Computed values

| crystal | system | theory | remark | result |
|---|---|---|---|---|
| low-density amorphous InGaZnO<sub>4</sub> (4.75 g/cm³) | O atom (bonded to 3 In and 1 Zn; 3.67 Å from the defect) at an O vacancy (charge +2; the missing O was bonded to 1 In, 1 Ga and 1 Zn; nearest metals In at 2.4 Å, Zn at 2.5 Å, Ga at 3.0 Å, Ga at 3.4 Å and Zn at 3.8 Å) | HSE06 on r2SCAN geometries | such values missed their lab check; a learned potential made the glass; includes a lasting rearrangement of the glass | ¹⁷O C_Q 2.11 MHz |
| H-terminated Ru(0001) with one H atom in every fcc hollow | reaction SiMe3(NMe2) → SiMe3* + NMe2* (SiMe3(NMe2) = (dimethylamino)trimethylsilane), 1.01 nm² cell | r2SCAN+rVV10 | not checked against measurements | energy of the adsorbed products relative to the separated reactants 0.70 eV |